Calculated properties

reaction RuCp2(g) + 20 O3(g) → Ru(s) + 10 CO2(g) + 5 H2(g) + 20 O2(g); rev-vdW-DF2 (remark: this method missed its lab check, putting depositions too far uphill); electronic reaction energy: -66.89 eV; reaction free energy with each gas at 1 bar (200 °C): -76.56 eV; reaction free energy with each gas at 1 bar (300 °C): -78.49 eV; reaction free energy with each gas at 1 bar (400 °C): -80.38 eV
reaction 2 Ni(acac)2(g) + SiHCl3(g) + 15 H2(g) → Ni2Si(s) + 10 C2H4(g) + 3 HCl(g) + 8 H2O(g), acac: acetylacetonate; rev-vdW-DF2 (remark: this method missed its lab check, putting depositions too far uphill); electronic reaction energy: 1.84 eV; reaction free energy with each gas at 1 bar (200 °C): -0.67 eV; reaction free energy with each gas at 1 bar (300 °C): -1.53 eV; reaction free energy with each gas at 1 bar (400 °C): -2.33 eV
reaction 5/2 Mo(s) + CH3OH(g) → Mo2C(s) + 1/2 MoO2(s) + 2 H2(g); RPBE//rev-vdW-DF2 (remark: not checked against measurements); electronic reaction energy: -0.63 eV; reaction free energy with each gas at 1 bar (200 °C): -1.35 eV; reaction free energy with each gas at 1 bar (300 °C): -1.41 eV; reaction free energy with each gas at 1 bar (400 °C): -1.48 eV
reaction Ni(iPr-amd)2(g) + 4 SiH2I2(g) → NiSi2(s) + 2 CH3CH(CH3)NC(CH3)NC(CH3)CH3(g) + 2 SiI4(g) + 5 H2(g), iPr-amd: N,N'-diisopropylacetamidinate; r2SCAN+rVV10//rev-vdW-DF2 (remark: this method missed its lab check, putting depositions too far uphill); electronic reaction energy: -0.28 eV; reaction free energy with each gas at 1 bar (200 °C): -3.01 eV; reaction free energy with each gas at 1 bar (300 °C): -3.48 eV; reaction free energy with each gas at 1 bar (400 °C): -3.97 eV